## merenskyite (palladium ditelluride), r2SCAN lattice parameters and atomic positions
r²SCAN with spin–orbit coupling + Boltzmann transport with a constant mean free path results
remark: not checked against measurements; without dispersion, so weakly bound layers or chains may lie too far apart
orbital contribution to the transverse MR ratio (3-axis avg., B·λ = 100 T·nm): 1.9 %
orbital contribution to the transverse MR ratio (3-axis avg., B·λ = 1000 T·nm): 55 %
orbital Δρ/ρ (B ∥ I, three-axis average, Bℓ = 100 T nm): 1.3 %
orbital Δρ/ρ (B ∥ I, three-axis average, Bℓ = 1000 T nm): 38 %

## NaCl-type lanthanum monoselenide, r2SCAN lattice parameters and atomic positions
LAK + Boltzmann transport with a constant mean free path results
remark: not checked against measurements; without dispersion, so weakly bound layers or chains may lie too far apart
orbital contribution to the transverse MR ratio (3-axis avg., B·λ = 100 T·nm): 0.25 %
orbital contribution to the transverse MR ratio (3-axis avg., B·λ = 1000 T·nm): 5.8 %
orbital Δρ/ρ (B ∥ I, three-axis average, Bℓ = 100 T nm): 0.21 %
orbital Δρ/ρ (B ∥ I, three-axis average, Bℓ = 1000 T nm): 2.5 %

## Ru4SrSb12 (Im-3, no. 204), r2SCAN lattice parameters and atomic positions
HSE06 + Boltzmann transport with a constant mean free path results
remark: not checked against measurements
orbital contribution to the transverse MR ratio (3-axis avg., B·λ = 100 T·nm): 3.9 %
orbital contribution to the transverse MR ratio (3-axis avg., B·λ = 1000 T·nm): 89 %
orbital Δρ/ρ (B ∥ I, three-axis average, Bℓ = 100 T nm): 1.6 %
orbital Δρ/ρ (B ∥ I, three-axis average, Bℓ = 1000 T nm): 19 %

## A15 Nb3Os (Pm-3n), r2SCAN structure
PBEsol + Boltzmann transport with a constant mean free path results
remark: not checked against measurements
orbital contribution to the transverse MR ratio (3-axis avg., B·λ = 100 T·nm): 1.5 %
orbital contribution to the transverse MR ratio (3-axis avg., B·λ = 1000 T·nm): 51 %
orbital Δρ/ρ (B ∥ I, three-axis average, Bℓ = 100 T nm): 0.82 %
orbital Δρ/ρ (B ∥ I, three-axis average, Bℓ = 1000 T nm): 17 %

## Nb5Ge3 (I4/mcm), r2SCAN structure
r²SCAN + Boltzmann transport with a constant mean free path results
remark: not checked against measurements
orbital contribution to the transverse MR ratio (3-axis avg., B·λ = 100 T·nm): 4.4 %
orbital contribution to the transverse MR ratio (3-axis avg., B·λ = 1000 T·nm): 68 %
orbital Δρ/ρ (B ∥ I, three-axis average, Bℓ = 100 T nm): 1.6 %
orbital Δρ/ρ (B ∥ I, three-axis average, Bℓ = 1000 T nm): 24 %

## Pd2CaAs2 (I4/mmm, no. 139), r2SCAN lattice parameters and atomic positions
r²SCAN with spin–orbit coupling + Boltzmann transport with a constant mean free path results
remark: not checked against measurements
orbital contribution to the transverse MR ratio (3-axis avg., B·λ = 100 T·nm): 0.47 %
orbital contribution to the transverse MR ratio (3-axis avg., B·λ = 1000 T·nm): 19 %
orbital Δρ/ρ (B ∥ I, three-axis average, Bℓ = 100 T nm): 0.20 %
orbital Δρ/ρ (B ∥ I, three-axis average, Bℓ = 1000 T nm): 9.3 %

## Zr5Pb3 (P63/mcm), r2SCAN structure
PBEsol + Boltzmann transport with a constant mean free path results
remark: not checked against measurements
orbital contribution to the transverse MR ratio (3-axis avg., B·λ = 100 T·nm): 2.4 %
orbital contribution to the transverse MR ratio (3-axis avg., B·λ = 1000 T·nm): 55 %
orbital Δρ/ρ (B ∥ I, three-axis average, Bℓ = 100 T nm): 1.2 %
orbital Δρ/ρ (B ∥ I, three-axis average, Bℓ = 1000 T nm): 21 %

## Chevrel phase Mo6LuS8, r2SCAN lattice parameters and atomic positions
HSE06 + Boltzmann transport with a constant mean free path results
remark: not checked against measurements
orbital contribution to the transverse MR ratio (3-axis avg., B·λ = 100 T·nm): 1.2 %
orbital contribution to the transverse MR ratio (3-axis avg., B·λ = 1000 T·nm): 27 %
orbital Δρ/ρ (B ∥ I, three-axis average, Bℓ = 100 T nm): 0.44 %
orbital Δρ/ρ (B ∥ I, three-axis average, Bℓ = 1000 T nm): 15 %